At the r²SCAN+D3(BJ)-ATM level, lanthanum zinc oxide (La₂ZnO₂) (No. 139) shows an electronic density of states near the Fermi level (within about 0.4 eV) of 0.499 states/eV per atom.